Computed values

crystal; space group; case; functional; remark; result
α-quartz SiO₂; P3₂21, No. 154; Zr_Si center, charge 0, atom: O with 2 Si at 1.62 to 1.63 Å, 3.4 Å from the defect; PBEsol ΔSCF on r2SCAN geometries; such values missed their lab check; O 1s core-level binding energy shift from the defect-free crystal 0.09 eV
wurtzite ZnO; P63mc; Na on Zn's site next to a vacancy of O, charge -1, atom: O with 3 Zn at 1.92 to 1.93 Å and 1 Na at 2.17 Å, 2.2 Å from the defect; HSE06 ΔSCF on r2SCAN geometries; such values missed their lab check; O 1s core-level binding energy shift from the defect-free crystal -1.12 eV
amorphous InGaZnO4 (cooled at 3 K/ps); -; "O atom (of a hydroxyl; neighbours Ga at 1.92 Å (which has 5 O), In at 2.18 Å (5 O); H at 0.971 Å; 0.97 Å from the defect) at interstitial H (charge -1; as a hydroxyl; nearest metals Ga at 2.4 Å, In at 2.7 Å, Ga at 2.7 Å, In at 2.9 Å and Ga at 3.2 Å)"; LAK ΔSCF on r2SCAN geometries; "a learned potential made the glass; it may ionize in a larger cell; metals trap two of the electrons, and in HSE06 such forms are almost never as stable as charge +1; without the cell's charged background, about 0.2 eV higher per unit of positive charge"; O 1s BE shift vs. mean O BE of the defect-free film 1.38 eV
amorphous Al2O3 on amorphous InGaZnO4; -; "O atom (bonded to 1 H at 0.99 Å, 1 Ga at 1.88 Å and 1 In at 2.23 Å; bonded to the added H; 3.8 Å into the amorphous InGaZnO4 from the interface) at interstitial H (charge +1; 4.7 Å into the amorphous InGaZnO4 from the interface) in a stack"; HSE06 ΔSCF; "atoms' shifts narrowly missed their lab check; one small model of the interface; includes a wider rearrangement of the stack; not converged with the cell's size"; O 1s core-level shift with respect to the mean binding energy in the interior of a-InGaZnO₄ without the defect 1.89 eV
a-GaZnO (Ga:Zn = 1:1); -; "O atom (neighbours Ga at 1.85 Å (which has 4 O), Ga at 1.87 Å (3 O), Zn at 1.95 Å (4 O); 1.81 Å from the defect) at an O vacancy holding one H (charge -1; as H on metal; the missing O was bonded to 2 Ga and 1 Zn; nearest metals Ga at 1.9 Å, Zn at 1.9 Å, Ga at 2.4 Å, Zn at 3.2 Å and Ga at 3.3 Å)"; r2SCAN ΔSCF; "not checked against measurements; a learned potential made the glass; metals trap two of the electrons, and in HSE06 such forms are almost never as stable as charge +1; without the cell's charged background, about 0.2 eV higher per unit of positive charge"; O 1s BE shift vs. mean O BE of the defect-free film -0.34 eV
amorphous In-Ga-Zn oxide (In:Ga:Zn = 3:1:1); -; "O atom (neighbours In at 2.01 Å (which has 5 O), In at 2.07 Å (5 O), In at 2.08 Å (6 O); 2.83 Å from the defect) at an O vacancy (charge 0; the missing O was bonded to 3 In; nearest metals In at 1.7 Å, In at 1.8 Å, In at 2.2 Å, In at 3.2 Å and Ga at 3.6 Å)"; r2SCAN ΔSCF; "not checked against measurements; a learned potential made the glass"; O 1s BE shift vs. mean O BE of the defect-free film -0.42 eV
monoclinic HfO2; P21/c; interstitial Hf, charge +4, atom: O with 4 Hf at 1.97 to 2.26 Å, 2.0 Å from the defect; r2SCAN ΔSCF; such values missed their lab check; "ΔE_B(O 1s) relative to the same site in the perfect lattice 1.85 eV; O 1s core-level binding energy shift relative to the average over O sites in the perfect crystal 1.61 eV; initial-state contribution to the O 1s core-level shift relative to the same site in the perfect crystal 1.89 eV; core-hole screening component of the oxygen 1s XPS chemical shift vs. the same crystallographic site in the defect-free crystal -0.04 eV"
In₂O₃ (amorphous); -; O atom (neighbours In at 2.11 Å (which has 5 O), In at 2.12 Å (6 O), In at 2.13 Å (6 O), In at 2.34 Å (6 O)), undefected host, quenched structure no. 3; HSE06 ΔSCF on r2SCAN geometries; "not checked against measurements; a learned potential made the glass"; O 1s BE shift vs. mean O BE of the defect-free film 0.44 eV